Calculated properties

formula, method, remark, result, expt.
interface of PbZrO3 with Ba0.5Sr0.5Zr0.25Sn0.75O3 grown on Ba0.5Sr0.5Zr0.25Sn0.75O3(001), a dielectric-dependent hybrid with spin–orbit coupling, this method failed a lab check: barrier for electrons, electron barrier from the first layer into the second 0.099 eV, -
Tc3Ta/a-ZrO2, r²SCAN with HSE06 band edges, a learned potential made the glass; doubtful, hole barrier 3.833 eV, -
wolframite InNbO4(010) on a trigonal CaCd2Sb2(0001) substrate, r²SCAN+rVV10 with HSE06 band edges, -, valence offset (film less substrate) -3.25 eV; conduction offset (film less substrate) 1.04 eV, -
interface between In and AlSb(110), r2SCAN, -, interface energy 0.26 J/m², -
R-3m KPrO2(0001) on Imma Zn2SnO4(101) [spinel (111)], r²SCAN+rVV10, -, work of separation 1.36 J/m²; shortest distance across 1.81 Å; interface dipole -2.52 eV, -
"F-43m AlSb(110) on P-4m2 CdZnTe2(100) [zincblende (110)], fit 2", r²SCAN+rVV10 with HSE06 band edges, not checked against measurements, valence offset (film less substrate) 0.29 eV; conduction offset (film less substrate) 0.32 eV, -
hexagonal CdS(11-20) covered by tetragonal Zr9S2(001), r²SCAN+rVV10, this method failed a lab check: work of separation, work of separation 3.09 J/m², -
a-Ta0.8Dy0.2O2.3/4H-SiC, r²SCAN with hybrid band edges, a learned potential made the glass; this method failed a lab check: barrier for electrons; 4f levels left out, electron barrier 0.211 eV, -
fluorite-type RaF2(111) covered by D03 LaMg3(111), r²SCAN+rVV10, -, shortest distance across 2.39 Å; interface dipole 0.96 eV, -
"F-43m AlP(110) on P-4m2 InGaP2(100) [zincblende (110)], fit 3", HSE06, this method missed its lab check, valence offset (film less substrate) -0.81 eV; conduction offset (film less substrate) -0.34 eV, -
monoclinic SrAl4O7(001) covered by tetragonal CdZnTe2(100) [zincblende (110)], r²SCAN+rVV10, -, work of separation 0.86 J/m²; shortest distance across 1.91 Å; interface dipole 0.76 eV, -
BaZr0.25Hf0.75O3/LaSc0.25Y0.75O3 on LaInO3(001), a dielectric-dependent hybrid with spin–orbit coupling, this method failed a lab check: barrier for electrons, electron barrier from the first layer into the second 1.508 eV, -
cubic CdS(110) on a cubic InP(110) substrate, r²SCAN+rVV10 with dielectric-dependent hybrid r²SCAN band edges, -, valence offset (film less substrate) -1.11 eV, "the interface of InP with CdS: valence band offset 0.77 eV (in size, (100) face, crystalline CdS on InP(100), photoemission)"
crystalline Os3Au on amorphous ZrO2 with 4.5 O/nm² between them, r2SCAN, a learned potential made the glass, work function of the parted electrode 6.019 eV; unrelaxed work of separation 2.076 J/m², -
monolayer h-BN on Ga(010), r²SCAN+rVV10 with HSE06 band edges, -, electron barrier 3.198 eV; hole barrier 2.423 eV, -
cubic FeCo(110) covered by orthorhombic PbZrO3(001) (distorted by relaxation), r²SCAN+rVV10, an idealized interface; this method failed its lab check, inverse interface capacitance with frozen ions -0.6 m²/F; added equivalent oxide thickness with frozen ions -0.2 Å, -